Calculated properties

Within PBE0-D3(BJ), the gas-phase reaction As(OH)2 → As(OH) + OH is found to have an As-O bond distance to the departing ligand in the reactant complex of 1.795 Å, a total WMBO to the leaving ligand of 0.90, a compliance-based force constant of the bond that breaks of 350 N/m, a QTAIM charge of the leaving ligand in the reactant of -0.60 e and a non-ZPE-corrected dissociation energy to fragments in their unrelaxed geometries of 351 kJ/mol.